First-principles data

Calculations on Si on C's site next to interstitial O in 4H-SiC (space group P63mc) (on the hexagonal site of C, net spin 1 μB at charge -1 and 0 μB at charge -2) with hybrid DFT (HSE06) (remark: one charge is never the lowest (negative U); such values missed their lab check) yield a reorganisation energy λ for q = -1, starting at the q = -2 equilibrium geometry of 0.75 eV, a Huang–Rhys factor on the q = -1 potential energy surface, starting from the q = -2 structure of 16, an effective mode energy in charge state -1, one-dimensional -1/-2 configuration coordinate of 44 meV, a reorganisation energy λ for q = -2, starting at the q = -1 equilibrium geometry of 0.74 eV, a Huang–Rhys factor on the q = -2 potential energy surface, starting from the q = -1 structure of 15 and an effective mode energy in charge state -2, one-dimensional -1/-2 configuration coordinate of 44 meV.